Computed values

H_i point defect near the interface of a-HfO2 on a-In2O3, 3.0 Å deep in the amorphous HfO2 measured from interface #2, number of bonds: 1 to O for charge +1 e, 3 to Hf for charge -1 e
functional: r2SCAN
remark: one site in one model; shallow levels aren't counted
stable charge across the gap of amorphous In2O3: 1 e